First-principles data

lithium barium phosphide (LiBaP) [P6<sub>3</sub>/mmc]
functional: r²SCAN+rVV10
density: 3.82 g cm⁻³
energy of cohesion: 3.58 eV/atom

AgPb2BiTe4 [Cmmm]
functional: r²SCAN+rVV10
density: 8.13 g cm⁻³
signed distance to the hull of all other phases (positive above): 38 meV per atom
energy of cohesion: 3.05 eV/atom
D(E<sub>F</sub>): 0.01 per eV per atom

TiCoAuAl intermetallic [F-43m]
functional: r²SCAN
density: 9.31 g cm⁻³
signed distance to the hull of all other phases (positive above): 119 meV per atom
energy of cohesion: 4.54 eV/atom
D(E<sub>F</sub>): 0.44 per eV per atom

MnWI5 [Ama2]
functional: r²SCAN+U+rVV10
density: 5.25 g cm⁻³
signed distance to the hull of all other phases (positive above): 62 meV per atom

AgBa<sub>2</sub>TeO<sub>6</sub> [I4/m]
functional: PBE
density: 6.57 g cm⁻³
signed distance to the hull of all other phases (positive above): 23 meV per atom
energy of cohesion: 4.40 eV/atom
D(E<sub>F</sub>): 0.20 per eV per atom

Ni<sub>3</sub>Be<sub>2</sub>Zn<sub>3</sub> intermetallic [P4/mmm]
functional: r²SCAN
density: 7.54 g cm⁻³
energy of cohesion: 3.53 eV/atom
D(E<sub>F</sub>): 0.28 per eV per atom

spinel Lu<sub>2</sub>MnSe<sub>4</sub>
functional: r²SCAN+rVV10
density: 6.55 g cm⁻³
signed distance to the hull of all other phases (positive above): 9 meV per atom
energy of cohesion: 5.10 eV/atom

potassium manganese oxide (KMn<sub>2</sub>O<sub>4</sub>) [P-1]
functional: r²SCAN+U
density: 3.74 g cm⁻³

europium gallium germanide (EuGaGe) [P-3m1]
functional: r²SCAN
density: 7.02 g cm⁻³
signed distance to the hull of all other phases (positive above): 17 meV per atom
energy of cohesion: 3.66 eV/atom
D(E<sub>F</sub>): 0.54 per eV per atom

Na2La2Ti3O10 [I4/mmm]
functional: r²SCAN
density: 4.94 g cm⁻³
energy of cohesion: 6.36 eV/atom

potassium yttrium titanium sulfide (KYTiS<sub>4</sub>) [Pmma]
functional: r²SCAN+rVV10
density: 2.73 g cm⁻³
signed distance to the hull of all other phases (positive above): 68 meV per atom
energy of cohesion: 5.05 eV/atom

demicheleite-(Br) (bismuth thiobromide)
functional: optB86b-vdW
density: 6.51 g cm⁻³
signed distance to the hull of all other phases (positive above): -34 meV per atom
expt.: density 6.83 g/cm³ (298 K, X-ray)

NaH<sub>2</sub>F<sub>3</sub> [P2<sub>1</sub>/m]
functional: PBE
density: 1.80 g cm⁻³
signed distance to the hull of all other phases (positive above): -5 meV per atom
energy of cohesion: 3.56 eV/atom

K3CoF6 [I4/m], no spin
functional: r²SCAN+U
density: 3.11 g cm⁻³
expt.: K3CoF6 (phase not stated): density 3.11 g/cm³

SnTa<sub>2</sub>O<sub>5</sub>Cl<sub>2</sub> [I4/mmm]
functional: r²SCAN+rVV10
density: 6.11 g cm⁻³
energy of cohesion: 6.08 eV/atom

NiCoSe2 [P-3m1]
functional: PBE
density: 7.58 g cm⁻³
signed distance to the hull of all other phases (positive above): 123 meV per atom
energy of cohesion: 3.94 eV/atom
D(E<sub>F</sub>): 0.94 per eV per atom